compound & space group & system & method & remark & result & measured \\
\hline
tetragonal ordered BeS$_{0.5}$Se$_{0.5}$ & P$\bar{4}$m2, No. 115 & As on the S site, site fraction 1/16 & LDA & doubtful: the moment doesn't fit the electron count, so bands are partly filled on this k-mesh & M$_{tot}$ per cell 0.752 Bohr magnetons; largest local magnetic moment (spin contribution) 0.185 Bohr magnetons & - \\
K2HfTaO6 & Fm-3m & - & HISS & - & DOS within ~0.4 eV of E$_{F}$ 0.391 states/eV per atom & - \\
V3SnO8 & P1 & - & GGA-PBEsol & - & theoretical energy gap between occupied and unoccupied states 0.000 eV & - \\
(0 1 0)-oriented orthorhombic In$_{2}$O$_{3}$ surface & Pbcn, No. 60 & 5.5 Å thick film & GGA-PBEsol & - & conduction band minimum below the vacuum level 5.67 eV & In2O3 (Ia-3): electron affinity 4.3 eV \\
monoclinic Ga$_{3}$In$_{4}$P$_{3}$As$_{4}$ & Cm, No. 8 & - & LDA & - & theoretical energy gap between occupied and unoccupied states 0.000 eV & - \\
(11$\bar{2}$0)-oriented hexagonal RhLaGe surface & P6$_{3}$/mmc, No. 194 & 4.2 Å thick film & HSEsol & doubtful: it includes the strain energy of another functional's geometry & surface energy σ 1.29 J m-2 & - \\
(1 0 0)-oriented orthorhombic IrB surface & Cmcm, No. 63 & 4.0 Å thick film & r2SCAN+SOC & - & E$_{vac}$ − E$_{F}$ 5.15 eV & - \\
Mg3VO4 & Cmmm & - & TASK & - & largest local magnetic moment (spin contribution) 2.671 Bohr magnetons & - \\
Au3CuIn & P21/c & - & HISS & - & DOS within ~0.4 eV of E$_{F}$ 0.222 states/eV per atom & - \\
monoclinic ordered GeS$_{1.5}$Se$_{0.5}$ & Cm, No. 8 & I on the Se site, site fraction 1/6 & PBEsol+D3(BJ) & doubtful: it includes the strain energy of another functional's geometry & substitutional energy -0.07 eV & - \\
(0 1 0)-oriented orthorhombic InRh$_{3}$Mg$_{2}$ surface & Cmmm, No. 65 & 13.2 Å thick film & GGA-PBEsol & - & DOS within ~0.2 eV of E$_{F}$ 0.548 states/eV per atom & - \\
(1 1 0)-oriented Heusler AlCo$_{2}$Nb surface & - & 6.3 Å thick film & HSE06 & - & net magnetization 0.49 Bohr magnetons per atom & - \\
monoclinic Al$_{5}$Ni$_{2}$Ru$_{3}$ & P2/m, No. 10 & Mn on the Ru site (site 2 of 2), doped with 16.7% manganese & GGA-PBEsol & - & DOS within ~0.4 eV of E$_{F}$ 0.400 states/eV per atom; spin polarisation of the electronic states near the Fermi level -26.32 %; M$_{tot}$ per cell 2.594 Bohr magnetons; largest local magnetic moment (spin contribution) 2.417 Bohr magnetons & - \\
(0 0 1)-oriented orthorhombic Ti$_{5}$C$_{4}$O surface & Immm, No. 71 & 7.6 Å thick film & GGA-PBEsol & - & E$_{vac}$ − E$_{F}$ 3.65 eV & - \\
monoclinic ordered In$_{0.75}$Ga$_{0.25}$Sb$_{0.75}$As$_{0.25}$ & Pm, No. 6 & - & HISS+SOC & - & hole effective mass (harmonic mean over directions) 0.113 m₀; mixing energy relative to In$_{3}$GaAs$_{4}$ and In$_{3}$GaSb$_{4}$ in the Amm2 structure 14.99 meV per atom & - \\
trigonal Al$_{2}$InPAs$_{2}$ & P3m1, No. 156 & neutral As antisite on the In site (next to 3 As and 1 P), 48-atom cell, μ$_{i}$ = μ$_{i}$(pure element) & PET-OMat-S (machine-learned potential) & - & defect formation enthalpy ΔH$_{f}$ 1.28 eV & - \\
Th3P4-type Th$_{3}$Sb$_{4}$ & - & neutral missing Sb atom, Sb-rich environment, 28 atoms per supercell & r²SCAN & doubtful & defect formation enthalpy ΔH$_{f}$ 2.89 eV & - \\
SnS2 & I-42d & Bi substituting for Sn, 1 in 10 & GGA-PBEsol & - & substitutional energy 1.60 eV & - \\
BaMn2C2 & I4/mmm & (101) surface, 10.2 Å film & GGA-PBEsol & - & net magnetization 0.41 Bohr magnetons per atom & - \\
(11$\bar{2}$0)-oriented rhombohedral Sc$_{2}$SiSe surface & R$\bar{3}$m, No. 166 & 3.8 Å thick film & LDA & - & conduction band minimum below the vacuum level 4.24 eV & - \\
orthorhombic ordered InP$_{0.125}$As$_{0.875}$ & Pmm2, No. 25 & - & MS-B86bl & - & theoretical energy gap between occupied and unoccupied states 0.000 eV & - \\
(11$\bar{2}$0)-oriented trigonal Ga$_{2}$Cu$_{2}$ScMg surface & P$\bar{3}$m1, No. 164 & 8.5 Å thick film & GGA-PBEsol & - & DOS within ~0.2 eV of E$_{F}$ 0.502 states/eV per atom & - \\
Zn4Cd2SnO8 & I4/mmm & - & AM05 & - & E$_{form}$ -1.27 eV atom⁻¹ & - \\
orthorhombic Pb$_{3}$RuO$_{6}$ & Cmc2$_{1}$, No. 36 & neutral interstitial H, 40-atom cell, μ$_{i}$ = μ$_{i}$(pure element) & rVV10 & - & defect formation enthalpy ΔH$_{f}$ -0.46 eV & - \\